Simulation summary

Calculations on Ni6 Si4 Tb1 (P-6m2) with r2SCAN meta-GGA yield a volume of 12.4 Å³ per atom.

Calculations on the (11-22) surface of Zr5TiN6 (P63/mcm) with r2SCAN meta-GGA yield a surface energy of 2.07 J/m².

Calculations on In6 Se7 (P21/m) with r2SCAN meta-GGA yield a shear modulus of 19 GPa and a Young's modulus of 50 GPa.

In experiments on SiC (moissanite, P63mc), the size of the birefringence is 0.043 (synthetic). In experiments on SiC (α, wurtzite, P63mc), the refractive index is 2.7 (at 420 nm, close to bandgap wavelength). Calculations on 10H-silicon carbide (P3m1) with HSE06, of the electrons alone, at long wavelengths yield a refractive index of 2.539 and a birefringence of 0.041.

Calculations on Ga4 S9 Sb2 (P21/m) with r2SCAN+rVV10 yield a density of 4.15 g/cm³, an energy above competing phases of 58 meV/atom and a cohesive energy of 3.62 eV/atom.

Calculations on C2 Li1 O6 Y1 (I-42d) with r2SCAN meta-GGA yield a formation energy of -2.30 eV per atom.

With r2SCAN meta-GGA, we obtain for the (331) surface of WRu2Be (Fm-3m) a surface energy of 3.36 J/m².

Calculations on a (311)-oriented surface of C15 TaV2 (Fd-3m) with DFT-LDA yield a surface energy of 3.05 J/m².

With r2SCAN meta-GGA, we obtain for FeN (F-43m) a density of 5.31 g/cm³, an energy above competing phases of -114 meV/atom and a cohesive energy of 4.88 eV/atom.

With r2SCAN meta-GGA, we obtain for a (21-30)-oriented surface of Al1 Ce1 Ni1 (P-62m) (non-spin-polarized) a surface energy of 1.55 J/m².

With HSE06 without dispersion (on r2SCAN+D4's structures), we obtain for diarsenic trioxide (P21) (scheme: MBD-FI, parts: layers) an exfoliation energy in HSE06 without a dispersion term of -0.6 meV/Å².

With PBE0, we obtain for Ba7 Cd1 O16 (Cm) (non-spin-polarized) a formation energy of -1.72 eV per atom.

Calculations on a (001)-oriented surface of Ni1 Si2 Y1 (Cmcm) (non-spin-polarized) with r2SCAN meta-GGA yield a work function of 4.12 eV.

Calculations on Ca1 F6 Ge1 (R-3) with HSE06 hybrid DFT yield a theoretical band gap of 8.95 eV.

With r2SCAN+rVV10, we obtain for PdTa3S6 (P6322) (no spin) a density of 7.85 g/cm³, a cohesive energy of 5.91 eV/atom and a states at Fermi level of 0.669 per eV per atom.

With r2SCAN meta-GGA, we obtain for Cu1 Rh2 Sr2 (Immm) a formation energy of -0.22 eV per atom.